Crystal & Space group & System & Theory & Remark & Result \\
\hline
TS1 along the solution-phase (water) Si-Si bond-cleavage path of SiH$_{2}$(SiH$_{3}$)-SiH$_{3}$, a Si cluster model, by the OH⁻ ion & - & 1 further explicit water, etchant at 1 mol/L, associative path; at this point: Si-O forms & B3LYP-D4/C-PCM & the vibrations don't confirm a saddle & r(Si–Si_leaving) 2.334 Å; interatomic distance r(Si-O) for the developing bond 2.597 Å; angle θ between the incipient bond and the bond to the leaving group (LG) 75 ° \\
In-Zn-O in the amorphous phase (In:Zn at. ratio 2:1) & - & O atom (bonded to 4 In at 2.13 to 2.48 Å), undefected host, quenched structure no. 8 & LAK on r²SCAN geometries & such values missed their lab check; a learned potential made the glass & NQCC C_Q for ¹⁷O 3.27 MHz \\
antimonselite (Sb$_{2}$Se$_{3}$) & - & Cl$_{\mathrm{Se}}$ defect, Wyckoff 4c, CN = 3 (Sb), d$_{avg}$ = 2.76 Å, growth conditions minimizing the formation energy, with μ_Cl − μ_Cl(element) = -1.49 eV and μ_Se − μ_Se(element) = -0.48 eV & r²SCAN+rVV10 with HSE06 band edges & a lower state may be missing; not checked against measurements & E$_{f}$(q = +1, E$_{F}$ = E$_{VBM}$) -0.58 eV; E$_{f}$(q = -1, E$_{F}$ = E$_{VBM}$) 1.83 eV; formation energy for E$_{F}$ in the middle of the band gap 0.12 eV \\
ZrSi$_{2}$ & Cmcm & freestanding 0.42-nm-diameter nanowire oriented along the [001] direction, one 3-atom ZrSi$_{2}$ unit per period, alternative magnetic configuration with atomic moments totaling 0.47 μB, the largest 0.45 μB & RPBE on rescaled r²SCAN geometries & - & E − E$_{ref}$ per 3-atom cell (ref. = spin state with local moments up to 0.73 μB and a summed moment of 0.73 μB) 0.027 eV \\
isolated Ta adatom on Ru(0001) under 1.5% biaxial compressive strain & - & - & transition-state theory on PBEsol with r²SCAN+rVV10's prefactor & not checked against measurements & adatom hop rate per path along the easy diffusion direction at 25 °C 2500 s⁻¹; adatom hop rate per path along the easy diffusion direction at 100 °C 160000 s⁻¹; adatom hop rate per path along the easy diffusion direction at 250 °C 1.7e+07 s⁻¹; adatom hop rate per path along the easy diffusion direction at 400 °C 2.3e+08 s⁻¹ \\
gas-phase dissociation Mg(NHMe)(NEtMe)⁻ → Mg(NEtMe)⁻ + NHMe & - & - & ωB97M-V//ωB97X-D3(BJ) & not checked against measurements & dissociation energy D_0 2.25 eV \\
F-terminated α-cristobalite SiO$_{2}$(101) (4.9 F/nm²) & - & C atom (bonded to 2 H, N and C; C-N 1.49 Å, C-C 1.52 Å) of intact adsorbed Hf(NEtMe)4, coverage = 0.61/nm2 & r²SCAN ΔSCF on r²SCAN+rVV10 geometries & not checked against measurements & C 1s BE shift from C with 2 H, N and C as bonded neighbors in TEMAH vapor 1.06 eV; initial-state component of the C 1s CLS relative to C bonded to 2 H, N and C in gaseous TEMAH 1.75 eV; final-state (screening) contribution to the C 1s core-level shift relative to C bonded to 2 H, N and C in gaseous Hf(NEtMe)4 -0.69 eV \\
zinc-blende BN & - & interstitial S (S$_{\mathrm{i}}$) diffusion, path: the lowest for long-range travel, charge 0 & r²SCAN & a rival form or path lies close; not checked against measurements & migration barrier at a hydrostatic volumetric strain of -1.5% 4.824 eV; migration barrier at a hydrostatic volumetric strain of +1.5% 4.850 eV; migration energy at -2% biaxial strain in the (001) plane for the most favorable orientation 5.143 eV; migration energy at +2% biaxial strain in the (001) plane for the most favorable orientation 4.724 eV; migration energy at -1% strain under uniaxial stress along [110], most favorable orientation 4.761 eV; migration energy at +1% strain under uniaxial stress along [110], most favorable orientation 4.816 eV \\
amorphous phase of In-Ga-Zn-O with 1:3:2 cation stoichiometry & - & O atom (neighbours Ga at 1.93 Å (which has 4 O), Zn at 2.02 Å (4 O), Zn at 2.02 Å (4 O), In at 2.11 Å (4 O); 3.98 Å from the defect) at an O vacancy (charge 0; the missing O was bonded to 1 In, 2 Ga and 1 Zn; nearest metals In at 1.6 Å, Ga at 2.0 Å, Zn at 2.1 Å, Ga at 2.2 Å and Zn at 3.6 Å) & LAK on r²SCAN geometries & such values missed their lab check; a learned potential made the glass & NQCC C_Q for ¹⁷O -1.57 MHz; EFG asymmetry parameter η 0.69 \\
amorphous In-Ga-Zn oxide (In:Ga:Zn = 1:4:1) & - & O atom (bonded to 2 Ga and 1 Zn; 3.79 Å from the defect) at an O vacancy (charge 0; the missing O was bonded to 3 Ga; nearest metals Ga at 1.2 Å, Ga at 1.7 Å, Ga at 3.0 Å, Zn at 3.1 Å and Ga at 3.5 Å) & HSE06 on r²SCAN geometries & such values missed their lab check; a learned potential made the glass & NQCC C_Q for ¹⁷O 5.57 MHz \\
Pt atom occupying an Ru site in amorphous Ru$_{50}$Ta$_{50}$ & - & averaged over sites & r²SCAN & a learned potential made the glass & electrons lost by Pt according to Bader charge analysis -1.35 e; QTAIM atomic volume of Pt 18.9 Å³; atomic magnetic moment of Pt 0 μB; d$_{min}$(Pt–X), X = any neighbouring atom 2.59 Å \\
the gas-phase dissociation Zr(SiMe3)(OMe)3 → Zr(OMe)3 + SiMe3 & - & - & PBE0-D3(BJ)//ωB97X-D3(BJ) & not checked against measurements & BDE at 0 K 2.45 eV \\
the reaction Pt(CH3)(CO)* → Pt(CO)* + CH3* on Pt(111) & - & - & harmonic transition-state theory on optB88-vdW//rev-vdW-DF2 & the same calculation in rev-vdW-DF2 missed its lab check on barriers & log₁₀ of the forward rate constant k$_{f}$ (s⁻¹) at 200 °C 7.6; log₁₀ of the forward rate constant k$_{f}$ (s⁻¹) at 300 °C 8.4; log₁₀ of the forward rate constant k$_{f}$ (s⁻¹) at 400 °C 9.0; lg(k$_{rev}$/s⁻¹) at 300 °C, site-normalised, unit coverages 7.1 \\
Si & - & Ge$_{\mathrm{Si}}$–Au$_{\mathrm{Si}}$, charge 0, spin 3/2, about C3v symmetry, nucleus: Si with 4 Si at 2.36 Å, 5.94 Å from the atom with the most spin, mean of 6 alike & HSE06 & the ground state is unsure; the isotropic part lacks core polarization & isotropic HFCC of ²⁹Si -7.32 MHz; silicon-29 dipolar hyperfine coupling constant (A∥ − A$_{iso}$)/2 -1.53 MHz \\
hydroxylated bixbyite In$_{2}$O$_{3}$(111) with 3.4×10¹⁴ cm⁻² bridging OH groups & - & reaction O-H* + InCl3 → O-InCl2* + HCl (first ligand exchange), 1.78 nm² supercell & r²SCAN+rVV10 & - & zero-point energy correction to the adsorption energy before reaction 0.04 eV; zero-point energy correction to the reaction energy from the separated reactants to the separated products -0.10 eV \\
the reaction Ta(CH3)3Cl2* → Ta(CH3)2Cl2* + CH3* on Si-terminated TaSi2(10-12) precovered with 13.8 H per nm² & - & 1.53 nm² cell & rev-vdW-DF2 & the surface itself rearranges & d$_{TS}$(Ta-C), breaking bond 2.40 Å; magnitude of the TS imaginary frequency with the slab atoms held fixed 58 cm-1; net Bader charge of the adsorbate at the transition state -0.19 e; ΔE$_{ZPE}$‡ for the forward reaction 0.00 eV \\
interstitial C near the SiO$_{2}$/4H-SiC interfaces on both polar faces (model 3) & - & 5.0 Å into amorphous SiO$_{2}$ from interface 2 (C face, (000$\bar{1}$), of 4H-SiC), bonded to 1 O + 1 Si at charge +2 and to 1 O + 2 Si at charge -2 & HSE06 & one site in one model; shallow levels aren't counted; includes a wider rearrangement of the stack & stable charge state at the VBM of 4H-SiC 2 e; most stable charge state when E$_{F}$ lies at the CBM of 4H-SiC 0.00 e \\
α-Al2O3 & R-3c & Ir on Al's site, charge -3, spin 1/2, about C1 symmetry, nucleus: Al with 6 O at 1.89 to 2.08 Å, 2.56 Å from the atom with the most spin & r²SCAN on HSE06 geometries & this charge is never the stable one & ²⁷Al quadrupolar coupling constant 3.72 MHz; spin density integrated over the atom's Voronoi cell 0.036 electrons \\
regular Ge-Si bond near the interface of SiO$_{2}$ on Ge(001) & - & 0.2 Å into the amorphous SiO2 from interface 2, at a site bonded to 2 Ge + 1 O + 1 Si, Fermi level at the VBM of Ge & r²SCAN & one site in one model; includes a wider rearrangement of the stack; the defect moves or rebonds away from this site; not converged with the cell's size; not checked against measurements & formation energy from the neutral site as built, charge +2 0.57 eV \\
gas-phase reaction CH2CCHNH2 → CHCCHNH + H2 & - & - & RPBE//PBE0-D3(BJ) & the same calculation in ωB97M-V missed its lab check on main-group barriers & ΔH‡(298 K), single step 269.5 kJ mol⁻¹ \\
β-Si3N4 & P63/m & interstitial Na, charge +1, no free-carrier scattering, 1e20 defects/cm³, averaged over directions & HSE06 (partly with r²SCAN force constants) + T-matrix and Boltzmann transport & the same calculation in r2SCAN missed its lab check on dopants that give free carriers; the defect's scattering is probably a little low; this method makes the pure crystal's conductivity far too high; rough, as an atom is too loosely held to be harmonic & lattice thermal conductivity at 300 K with a boundary scattering length of 20 nm 22.4 W/mK; lattice thermal conductivity at 300 K with a boundary scattering length of 100 nm 52.8 W/mK; lattice thermal conductivity at 300 K with a boundary scattering length of 1000 nm 104 W/mK \\
non-crystalline InGaZnO$_{4}$ formed by cooling at 270 kelvin per picosecond & - & O atom (neighbours Ga at 1.87 Å (which has 4 O), Zn at 1.99 Å (5 O), Zn at 2.03 Å (4 O), In at 2.29 Å (5 O)), lower-energy rearrangement of defect-free quenched sample 8, with a broadening of 1 eV, photon energies calibrated to the peak measured for ZnO & r²SCAN with a full core hole & such values missed their lab check; a learned potential made the glass & O K-edge absorption threshold (taken at a cross-section of 0.25 Mb) 532.15 eV; O K-edge XAS intensity-weighted average energy (IWAE, 528–548 eV) 538.38 eV; photon energy of the 1st of 4 absorption maxima at the oxygen K edge 533.4 eV; O K-edge XAS peak position (peak 2 of 4) 536.1 eV; energy of the 3rd of 4 peaks in the O K-edge XAS spectrum 537.8 eV; oxygen K-edge absorption peak energy (4th of 4 peaks) 544.2 eV \\
rutile (TiO$_{2}$) & - & Co$_{\mathrm{Ti}}$ defect, total magnetization (μB): 4 for q = -1, 3 for q = -2 & DD-r²SCAN & the spin is unsure; depends on the cell's size; the host also self-traps holes; such values missed their lab check & vertical emission energy for radiative capture of a hole by the defect in charge state -2 0.64 eV; vertical hole photoionization energy of the defect in charge state -1 2.17 eV \\
4H-SiC & P63mc & Os on Si's site, 4H polytype, charge +1, spin 1/2, on the quasi-cubic site of Si, about Cs symmetry, nucleus: Os with 4 C at 1.95 to 1.98 Å, part of the defect and with the most spin & r²SCAN on HSE06 geometries & transition-metal guests' couplings missed their lab check; the orbital term is left out, and may be large; the isotropic part lacks core polarization; in a test radical the isotropic part was over 25% off the all-electron value & ¹⁸⁹Os anisotropic hyperfine parameter b (A$_{∥}$ = a + 2b) -54.8 MHz \\
aqueous cleavage of the Si-Si bond of SiF3-SiH2CH3 (a cluster model of carbon-doped silicon) by F⁻ & - & 1 M etchant, 3 more waters treated explicitly, associative channel & ωB97M-V/C-PCM//B3LYP-D4 & this method missed its lab check & effective activation Gibbs energy at 25 °C (maximum rise above the lowest preceding minimum, reactants included) 94.2 kJ mol⁻¹; base-10 logarithm of the per-bond Eyring rate in s⁻¹ at 25 °C and an etchant concentration of 1 mol L⁻¹ -3.7 \\
the reaction Ti(CH3)2Cp2* → Ti(cyclo[CCHCHCHCH])(CH3)2(Cp)* + H* on Si-terminated C54-TiSi2(111) precovered with 13.2 H per nm² & - & 1.82 nm² cell & harmonic transition-state theory on r²SCAN+rVV10//rev-vdW-DF2 & the same calculation in rev-vdW-DF2 missed its lab check on clean surfaces' barriers; the layer has a lower arrangement that the search missed; the surface itself rearranges; counts from the reactant's rearranged layer; the top may be too high, as its layer is in a higher form than the reactant's; the search may have missed a lower arrangement of the layer; may include a further rebuilding of the surface; may be too fast, as any rise to the separated fragments isn't counted & log10 of the probability of reaction per impinging gas molecule at 300 °C, provided the layer does not block it -13.8 \\
vapor-phase protolysis Si(CH$_{3}$)$_{2}$(N(CH$_{3}$)$_{2}$)(OH) + H$_{2}$O → Si(CH$_{3}$)(N(CH$_{3}$)$_{2}$)(OH)$_{2}$ + CH$_{4}$ & - & - & transition-state theory with Eckart tunneling on ωB97M-V//ωB97X-D3(BJ) & this method missed its lab check on rates & common logarithm of the limiting high-pressure reaction probability per collision at 100 °C -29.7; common logarithm of the limiting high-pressure reaction probability per collision at 200 °C -24.8; common logarithm of the limiting high-pressure reaction probability per collision at 300 °C -21.5; common logarithm of the limiting high-pressure reaction probability per collision at 400 °C -19.1 \\
the aqueous oxidation of the Si-H bond of SiH(GeH3)(OH)-H (a cluster model of SiGe) by peracetic acid & - & 3 further explicit waters, etchant at 1 mol/L, multistep oxidation & PBE0-D3(BJ)/SMD//B3LYP-D4 & this method missed its lab check & effective activation Gibbs energy at 25 °C (maximum rise above the lowest preceding minimum, reactants included) 88.7 kJ mol⁻¹; base-10 logarithm of the per-bond Eyring rate in s⁻¹ at 25 °C and an etchant concentration of 1 mol L⁻¹ -2.7 \\
Cu & Fm$\bar{3}$m & Mn_Cu–Ti_Cu defect pair, 108-site supercell, pair separation 2.67 Å, ideal site separation 2.53 Å, 4 common host neighbors, antiparallel spins & r²SCAN & - & d$_{min}$(Ti-Cu) 2.53 Å; displacement of Ti from the ideal lattice site 0.06 Å \\
Mo interstitial in a-Ta$_{3}$N$_{5}$ & - & q = +2, E$_{F}$ = E$_{g}$/2 above the VBM, average of the lowest-energy sites of all cells & r²SCAN & not checked against measurements; a learned potential made the glass & solution energy referenced to bulk Mo -1.47 eV; insertion energy relative to an isolated Mo atom -7.09 eV \\
bare GaN(10-10) & - & reaction TiCl4 → TiCl3* + Cl* (dissociative adsorption), cell area 0.99 nm² & HSE06-D3(BJ)//r²SCAN+rVV10 & not checked against measurements; other bonds change too & E$_{rxn}$ of the product vs. separated reactants -3.82 eV \\
an O vacancy with added H near the interface of Hf0.5Zr0.5O2/SiO2 on Si(001) & - & 0.1 Å into the amorphous SiO2 from interface 2, the first interface of SiO2 with Hf0.5Zr0.5O2 & HSE06 & one site in one model; one charge is only metastable; the passivant doesn't stay bonded at the defect; its depth differs with its charge; this method missed its lab check & Fermi energy relative to the Si VBM at which charge states +3 and +1 are equally stable -0.44 eV; Fermi energy relative to the Si VBM at which charge states +2 and +1 are equally stable -1.58 eV \\